Within r2SCAN, PtAcH$_{2}$ (space group R-3m) is found to have a perceptual lightness L* of 61, a CIELAB a* (+ red, − green) of 20, a CIELAB b* of 34 and a colour coordinate C* (CIELAB) of 40. Ca2Ir4ZnGa3 (space group P-4m2) was studied in r2SCAN, where its perceptual lightness L* equals 80, its CIELAB a* (+ red, − green) equals 0.00, its CIELAB b* equals 1 and its colour coordinate C* (CIELAB) equals 1. Within r2SCAN, HoVB4 (space group Pbam) is found to have a perceptual lightness L* of 74, a CIELAB a* (+ red, − green) of -1, a CIELAB b* of 1 and a colour coordinate C* (CIELAB) of 1. Within r2SCAN, Bi$_{2}$Pd$_{8}$Se (space group C2/m) is found to have a perceptual lightness L* of 80, a CIELAB a* (+ red, − green) of -1, a CIELAB b* of 4 and a colour coordinate C* (CIELAB) of 4. Ni$_{2}$BaAs$_{4}$ (space group Fddd) was studied in r2SCAN, where its perceptual lightness L* equals 73, its CIELAB a* (+ red, − green) equals -1, its CIELAB b* equals 3 and its colour coordinate C* (CIELAB) equals 3. Within r2SCAN, Sn$_{2}$ZnZr$_{6}$ (space group P-62m) is found to have a perceptual lightness L* of 75, a CIELAB a* (+ red, − green) of 2, a CIELAB b* of 6 and a colour coordinate C* (CIELAB) of 6. TaHfCAs (space group P6$_{3}$mc) was studied in r2SCAN, where its perceptual lightness L* equals 75, its CIELAB a* (+ red, − green) equals 2, its CIELAB b* equals 9 and its colour coordinate C* (CIELAB) equals 9. Within r2SCAN, AgCu$_{2}$La (space group R-3m) is found to have a perceptual lightness L* of 78, a CIELAB a* (+ red, − green) of -1, a CIELAB b* of 9 and a colour coordinate C* (CIELAB) of 9. Within r2SCAN, Ag$_{2}$IrMg$_{3}$ (space group Cmmm) is found to have a perceptual lightness L* of 83, a CIELAB a* (+ red, − green) of 5, a CIELAB b* of 6 and a colour coordinate C* (CIELAB) of 7. Within r2SCAN, Sn$_{2}$InS$_{4}$ (space group Cmmm) is found to have a perceptual lightness L* of 66, a CIELAB a* (+ red, − green) of 1, a CIELAB b* of -3 and a colour coordinate C* (CIELAB) of 3. Within r2SCAN, AgY$_{2}$Ge$_{3}$ (space group Fmmm) is found to have a perceptual lightness L* of 78, a CIELAB a* (+ red, − green) of -3, a CIELAB b* of 2 and a colour coordinate C* (CIELAB) of 3. Within r2SCAN, InAg (space group P2$_{1}$/m) is found to have a perceptual lightness L* of 91, a CIELAB a* (+ red, − green) of 1, a CIELAB b* of -2 and a colour coordinate C* (CIELAB) of 2.